Formula & System & Functional & Remark & Result \\
\hline
amorphous 1:1:4 indium-gallium-zinc oxide & interstitial H (charge 0; with a neutral H atom or a hole on O) & HSE06 on r2SCAN geometries & not checked against measurements; a learned potential made the glass; such forms are almost never the stable ones; most sites ionize in HSE06 & mean overall electron spin resonance rms line width due to In, Ga and H hyperfine structure across 8 sites 18.9 mT; SD of the complete ESR hyperfine pattern from In, Ga and H (minimum of 8 sites) 13.5 mT; σ of the entire EPR pattern (In, Ga and H hfs), max of 8 sites 39.9 mT; spread in overall ESR rms width from combined In, Ga and H hfs (1σ over 8 sites) 8.7 mT \\
amorphous 1:1:2 indium-gallium-zinc oxide & O vacancy holding one H (charge 0; as H on metal; the missing O was bonded to 2 Ga and 1 Zn; nearest metals Ga at 1.9 Å, Zn at 2.5 Å, Ga at 2.7 Å, Zn at 3.1 Å and Zn at 3.2 Å) & LAK on r2SCAN geometries & not checked against measurements; a learned potential made the glass; this form is never the stable one in HSE06 & standard deviation of the complete electron paramagnetic resonance line shape from hyperfine coupling to indium, gallium and hydrogen nuclei 85.2 mT; RMS field spread σ$_{B}$ of the whole In, Ga and H EPR hyperfine pattern about its center of gravity (largest single-nucleus contribution excluded) 4.1 mT; normalized participation ratio of the spin density (~160-atom cell) 0.032 \\
InGaZnO$_{4}$ quenched into the amorphous state at 3 K ps⁻¹ & interstitial H (charge 0; as H on metal; nearest metals Zn at 1.7 Å, In at 2.4 Å, Ga at 2.5 Å, Ga at 2.6 Å and In at 3.0 Å) & r2SCAN & not checked against measurements; a learned potential made the glass; this form is never the stable one in HSE06 & standard deviation of the complete electron paramagnetic resonance line shape from hyperfine coupling to indium, gallium and hydrogen nuclei 21.3 mT; RMS field spread σ$_{B}$ of the whole In, Ga and H EPR hyperfine pattern about its center of gravity (largest single-nucleus contribution excluded) 12.4 mT; normalized participation ratio of the spin density (~170-atom cell) 0.033 \\
non-crystalline Ga-Zn oxide of metal composition Ga:Zn = 1:2 & interstitial H (charge 0; as H on metal; nearest metals Zn at 1.6 Å, Zn at 1.7 Å, Ga at 2.6 Å, Zn at 2.7 Å and Zn at 2.9 Å) & r2SCAN & not checked against measurements; a learned potential made the glass; the structure isn't a minimum in HSE06; this form is never the stable one in HSE06 & standard deviation of the complete electron paramagnetic resonance line shape from hyperfine coupling to indium, gallium and hydrogen nuclei 5.2 mT; RMS field spread σ$_{B}$ of the whole In, Ga and H EPR hyperfine pattern about its center of gravity (largest single-nucleus contribution excluded) 1.1 mT; normalized participation ratio of the spin density (~160-atom cell) 0.083 \\
non-crystalline Ga-Zn oxide of metal composition Ga:Zn = 5:1 & O vacancy (charge +1; the missing O was bonded to 3 Ga; nearest metals Ga at 1.6 Å, Ga at 2.0 Å, Ga at 2.1 Å, Zn at 3.1 Å and Ga at 3.1 Å) & HSE06 on r2SCAN geometries & not checked against measurements; a learned potential made the glass; this form is never the stable one in HSE06 & standard deviation of the complete electron paramagnetic resonance line shape from hyperfine coupling to indium, gallium and hydrogen nuclei 131.7 mT; RMS field spread σ$_{B}$ of the whole In, Ga and H EPR hyperfine pattern about its center of gravity (largest single-nucleus contribution excluded) 6.9 mT; normalized participation ratio of the spin density (~170-atom cell) 0.024 \\
amorphous 5:1:6 indium-gallium-zinc oxide & O vacancy (charge +1; the missing O was bonded to 2 In, 1 Ga and 1 Zn; nearest metals Ga at 1.8 Å, In at 2.0 Å, Zn at 2.4 Å, In at 2.7 Å and In at 3.6 Å) & r2SCAN & not checked against measurements; a learned potential made the glass; this form is never the stable one in HSE06 & standard deviation of the complete electron paramagnetic resonance line shape from hyperfine coupling to indium, gallium and hydrogen nuclei 84.7 mT; RMS field spread σ$_{B}$ of the whole In, Ga and H EPR hyperfine pattern about its center of gravity (largest single-nucleus contribution excluded) 47.6 mT; normalized participation ratio of the spin density (~160-atom cell) 0.059 \\
amorphous Ga-Zn oxide (Ga:Zn = 1:1) & O vacancy (charge +1; the missing O was bonded to 1 Ga and 3 Zn; nearest metals Ga at 1.8 Å, Zn at 2.1 Å, Zn at 2.7 Å, Ga at 2.8 Å and Zn at 3.1 Å) & HSE06 on r2SCAN geometries & not checked against measurements; a learned potential made the glass; this form is never the stable one in HSE06 & standard deviation of the complete electron paramagnetic resonance line shape from hyperfine coupling to indium, gallium and hydrogen nuclei 119.0 mT; RMS field spread σ$_{B}$ of the whole In, Ga and H EPR hyperfine pattern about its center of gravity (largest single-nucleus contribution excluded) 4.1 mT; normalized participation ratio of the spin density (~160-atom cell) 0.025 \\
amorphous 2:1:1 indium-gallium-zinc oxide & O vacancy (charge +1; the missing O was bonded to 1 In and 2 Ga; nearest metals Ga at 1.8 Å, In at 2.0 Å, Ga at 2.2 Å, Zn at 3.4 Å and In at 3.6 Å) & LAK on r2SCAN geometries & not checked against measurements; a learned potential made the glass; this form is never the stable one in HSE06 & standard deviation of the complete electron paramagnetic resonance line shape from hyperfine coupling to indium, gallium and hydrogen nuclei 102.4 mT; RMS field spread σ$_{B}$ of the whole In, Ga and H EPR hyperfine pattern about its center of gravity (largest single-nucleus contribution excluded) 72.6 mT; normalized participation ratio of the spin density (~170-atom cell) 0.044 \\
amorphous 1:3:2 indium-gallium-zinc oxide & O vacancy holding one H (charge 0; as H on metal; the missing O was bonded to 2 Ga and 1 Zn; nearest metals Ga at 1.7 Å, Ga at 1.8 Å, Zn at 2.0 Å, Ga at 3.5 Å and Zn at 3.6 Å) & HSE06 on r2SCAN geometries & not checked against measurements; a learned potential made the glass; this form is never the stable one in HSE06 & standard deviation of the complete electron paramagnetic resonance line shape from hyperfine coupling to indium, gallium and hydrogen nuclei 117.6 mT; RMS field spread σ$_{B}$ of the whole In, Ga and H EPR hyperfine pattern about its center of gravity (largest single-nucleus contribution excluded) 8.8 mT; normalized participation ratio of the spin density (~170-atom cell) 0.025 \\
amorphous 3:2:1 indium-gallium-zinc oxide & O vacancy (charge +1; the missing O was bonded to 3 In; nearest metals In at 2.1 Å, In at 2.4 Å, In at 3.2 Å, In at 3.3 Å and Ga at 3.5 Å) & LAK on r2SCAN geometries & not checked against measurements; a learned potential made the glass; it may ionize in a larger cell; this form is never the stable one in HSE06 & standard deviation of the complete electron paramagnetic resonance line shape from hyperfine coupling to indium, gallium and hydrogen nuclei 244.7 mT; RMS field spread σ$_{B}$ of the whole In, Ga and H EPR hyperfine pattern about its center of gravity (largest single-nucleus contribution excluded) 79.0 mT; normalized participation ratio of the spin density (~170-atom cell) 0.108 \\
amorphous Ga2O3 & O vacancy (charge +1; the missing O was bonded to 3 Ga; nearest metals Ga at 1.7 Å, Ga at 2.5 Å, Ga at 2.6 Å, Ga at 3.6 Å and Ga at 3.6 Å) & r2SCAN & not checked against measurements; a learned potential made the glass; this form is never the stable one in HSE06 & standard deviation of the complete electron paramagnetic resonance line shape from hyperfine coupling to indium, gallium and hydrogen nuclei 175.1 mT; RMS field spread σ$_{B}$ of the whole In, Ga and H EPR hyperfine pattern about its center of gravity (largest single-nucleus contribution excluded) 4.9 mT; normalized participation ratio of the spin density (~180-atom cell) 0.017 \\
amorphous In-Ga-Zn oxide (In:Ga:Zn = 1:4:1) & O vacancy (charge +1; the missing O was bonded to 1 In and 2 Ga; nearest metals In at 1.4 Å, Ga at 1.8 Å, Ga at 3.2 Å, Ga at 3.3 Å and Ga at 3.4 Å) & LAK on r2SCAN geometries & not checked against measurements; a learned potential made the glass; this form is never the stable one in HSE06 & standard deviation of the complete electron paramagnetic resonance line shape from hyperfine coupling to indium, gallium and hydrogen nuclei 190.9 mT; RMS field spread σ$_{B}$ of the whole In, Ga and H EPR hyperfine pattern about its center of gravity (largest single-nucleus contribution excluded) 44.2 mT; normalized participation ratio of the spin density (~170-atom cell) 0.048 \\